Al$_{2}$MgO$_{4}$ (#63); r2SCAN; maximum polar-mode LO frequency ω$_{LO}$: 872 cm⁻¹
monoclinic Cu2SiS3 (Cc); r2SCAN; stiffness matrix element C$_{11}$: 140 GPa; stiffness matrix element C$_{12}$: 63.3 GPa; stiffness matrix element C$_{13}$: 51.7 GPa; stiffness matrix element C$_{22}$: 141 GPa; stiffness matrix element C$_{23}$: 52.6 GPa; stiffness matrix element C$_{33}$: 168 GPa
GeLaRu (#129); r2SCAN; average second-order on-site IFC of La atoms: 84 N/m; average second-order on-site IFC of Ru atoms: 173 N/m; average second-order on-site IFC of Ge atoms: 149 N/m
AlSSi (#166); HSE06 with spin–orbit coupling; undoped conductivity σ along lattice vector a divided by scattering time τ at 900 K: 0.0020 ×10¹⁸ per Ω m s; intrinsic electrical conductivity in the c direction divided by the relaxation time at 900 K: 0.00057 ×10¹⁸ per Ω m s